Formula	Case	Functional	Remark	¹¹⁵In nuclear quadrupole coupling constant (C_Q) [MHz]
low-density a-InGaZnO₄ model with ρ = 5.53 g·cm⁻³	In atom (bonded to 5 O at 2.05 to 2.22 Å) (the lower in coupling of 2 such), quenched sample no. 1, free of defects	LAK on r2SCAN geometries	such values missed their lab check, which had only other elements; a learned potential made the glass	-199